Computed values

Experimentally, unstrained GaN (wurtzite, P63mc) has a band gap of 3.4 eV (at Γ). We ran HSE06 on GaN (gallium nitride) (uniaxial strain ε = +1.2% along [1-100]) and found that its theoretical direct gap Eg,dir is 3.118 eV.

When NaInSe2 (I-42d, tetragonal) (same cell size and shape as NaGaSe2) is calculated with HSE06, the theoretical direct gap Eg,dir is 2.571 eV.

We ran PBEsol on perovskite potassium magnesium fluoride (Pm-3m, cubic) (sheared by +1.12% between the [001] and [110] axes) and found that its theoretical direct gap Eg,dir is 7.433 eV.

We ran r²SCANh on RbK2I3 (P-3m1, trigonal) and found that its theoretical direct gap Eg,dir is 5.003 eV.

We ran DD-r²SCANH on MgZn5S4Te2 (Cm, monoclinic) (same cell size and shape as CdZn5S4Te2) and found that its theoretical direct gap Eg,dir is 2.443 eV.

We ran HSE06 on ZnGeO3 (zinc metagermanate) (Amm2, orthorhombic) and found that its theoretical direct gap Eg,dir is 3.354 eV.

When K2CN2 (potassium cyanamide) (C2/m, monoclinic) is calculated with SCAN+rVV10, the theoretical direct gap Eg,dir is 3.894 eV.

When Ca2AsPS6 (R3, rhombohedral) (ε_biax = -0.5% in the (0001) plane) is calculated with HSE06+D3, the theoretical direct gap Eg,dir is 3.558 eV, the elastic strain energy is 0.415 meV atom⁻¹ and the half-trace of the in-plane stress tensor (compression negative) is -0.434 GPa.

We ran DD-RSH-CAM on Li2SrOsO6 (Fm-3m, cubic) and found that its theoretical direct gap Eg,dir is 2.513 eV.

When Al5As2Sb3 (Imm2, orthorhombic) is calculated with HSE06, the theoretical direct gap Eg,dir is 1.399 eV.

We ran r²SCAN on NaZnSb (sodium zinc antimonide) (F-43m, cubic) and found that its theoretical direct gap Eg,dir is 0.489 eV.

When Sr5CdO6 (C2/m, monoclinic) is calculated with PBEsol0, the theoretical direct gap Eg,dir is 4.787 eV.